crystal, case, method, remark, result
beta-Si3N4 (0001) with 6.0 OH and 6.0 NH groups per nm², "reaction O-H* + HfCpCl3 → O-Hf(C5H5)Cl2* + HCl (HfCpCl3 = trichloro(cyclopentadienyl)hafnium), 1.50 nm² cell, gas at 10 Pa", transition-state theory on ωB97M-V//r2SCAN+rVV10, r2SCAN+rVV10 missed its lab check on sticking probabilities; includes a surface proton's move; the slab has a lower form, "log10 of the net rate per site in s⁻¹ at 150 °C, ignoring competing reactions 0.1; log10 of the net rate per site in s⁻¹ at 250 °C, ignoring competing reactions 0.0; log10 of the net rate per site in s⁻¹ at 350 °C, ignoring competing reactions -0.3; log10 of the net rate per site in s⁻¹ at 450 °C, ignoring competing reactions -0.5"
a-HfO2 (F coverage: 6.7 nm⁻²), "reaction SiMe3(NMe2) → SiMe3* + NMe2* (SiMe3(NMe2) = (dimethylamino)trimethylsilane), 1.19 nm² cell, gas at 10 Pa", transition-state theory on rev-vdW-DF2//r2SCAN+rVV10, "this method missed its lab check on sticking probabilities; a lower path may exist; one patch of a glass that a learned potential made; the product can fall back, so it assumes a further step that takes 1 s; the slab has a lower form; with estimated vibrations", "log10 of the net rate per site in s⁻¹ at 150 °C, ignoring competing reactions -6.3; log10 of the net rate per site in s⁻¹ at 250 °C, ignoring competing reactions -7.2; log10 of the net rate per site in s⁻¹ at 350 °C, ignoring competing reactions -8.6; log10 of the net rate per site in s⁻¹ at 450 °C, ignoring competing reactions -9.6"
"amorphous SiO2 with a methylated surface, used as a model of SiOCH, having 2.8 Si-CH3 and 1.4 OH per square nanometer", "reaction O-H* + EtI → O-C2H5* + HI (EtI = iodoethane), 1.45 nm² cell, gas at 10 Pa", transition-state theory on optB88-vdW//r2SCAN+rVV10, r2SCAN+rVV10 missed its lab check on sticking probabilities; one patch of a glass that a learned potential made; the slab may have a lower form, "log10 of the net rate per site in s⁻¹ at 150 °C, ignoring competing reactions -15.5; log10 of the net rate per site in s⁻¹ at 250 °C, ignoring competing reactions -12.4; log10 of the net rate per site in s⁻¹ at 350 °C, ignoring competing reactions -10.3; log10 of the net rate per site in s⁻¹ at 450 °C, ignoring competing reactions -8.8"
clean Ru(0001), "reaction RuO4 → RuO3* + O* at a full inhibitor layer of 1,3-dimethylimidazol-2-ylidene (bound by IMe → C5H7N2* + ½ H2; 3.8 per nm²), 1.57 nm² cell, gas at 10 Pa", transition-state theory on rev-vdW-DF2//r2SCAN+rVV10, "not checked against measurements; from a constrained structure, not a true saddle; its electronic state is in doubt; the adsorbed precursor is ionized, so this holds only at about one per cell; the inhibitors move aside, over an unknown barrier; the top may be a constrained point on the way into the layer; with estimated vibrations", "log10 of the net rate per site in s⁻¹ at 150 °C, ignoring competing reactions 4.0; log10 of the net rate per site in s⁻¹ at 250 °C, ignoring competing reactions 3.1; log10 of the net rate per site in s⁻¹ at 350 °C, ignoring competing reactions 2.4"